First-principles data

ZnSiAs₂ (space group R3m, No. 160), +2% biaxial strain in the (11-20) plane by r²SCAN => lowest Γ-point phonon frequency excluding acoustic modes (imaginary reported as negative) 68.86 cm^-1
Cs₂K₂BeBi₂ (space group R3̄m, No. 166) by GGA-PBEsol => C13 6.12 GPa, C33 29.67 GPa, C44 1.06 GPa, VRH Poisson's ratio 0.390